{"formula": "bare Ru(0001)", "case": "ordered monolayer of the sulfonic acid C10H5F17O3S (R-SO3H → RSO3* + ½ H2, R = 1H,1H,2H,2H-perfluorodecyl), 2.27 molecules per nm², 1 per cell", "xc": "BEEF-vdW on rev-vdW-DF2 geometries", "remark": "this kind of calculation missed its lab check; such changes were mostly too negative", "change in work function on coating [eV]": -0.64}
{"formula": "bare Nb(110)", "case": "ordered monolayer of the phosphonic acid C6H7O3P (R-PO(OH)2 → RPO3H* + ½ H2, R = phenyl), 5.21 molecules per nm², 2 per cell", "xc": "rev-vdW-DF2", "remark": "this kind of calculation missed its lab check; such changes were mostly too negative; a packing that reacted further is lower, so the layer may not last", "change in work function on coating [eV]": -2.65}